Ba₄BrPSe₂ (space group P2/m, #10); r2SCAN+rVV10; E_f -2.09 eV/atom
PdSc₃Sn₃ (space group C2/m, #12); r2SCAN; E_f -0.73 eV/atom